B on Si's site near the interface of SiO2 on Si(001) (model 2), 0.6 Å into the amorphous SiO2 from interface 1 by TASK (remark: one site in one model; the same calculation in HSE06 missed its lab check) -> ε(+1/0) − E<sub>VBM</sub>, Si 0.02 eV, ε(0/-1) − E<sub>VBM</sub>, Si 0.80 eV
Si-Si + F complex at a regular bond near the Si<sub>4</sub>O<sub>5</sub>N<sub>2</sub>/Si(001) interface, 0.1 Å into the amorphous Si4O5N2 from interface 2 by r2SCAN (remark: one site in one model; its depth differs with its charge; the same calculation in HSE06 missed its lab check) -> ε(+1/0) − E<sub>VBM</sub>, Si 0.16 eV
an O vacancy near the interface of HfO2/SiO2 on Si(001), 0.1 Å into the amorphous SiO2 from interface 1, the upper (001) face of Si against SiO2 by TASK (remark: one site in one model; one charge is only metastable; the same calculation in HSE06 missed its lab check) -> ε(0/-1) − E<sub>VBM</sub>, Si 3.34 eV, ε(0/-2) − E<sub>VBM</sub>, Si 2.38 eV, ε(-1/-2) − E<sub>VBM</sub>, Si 1.41 eV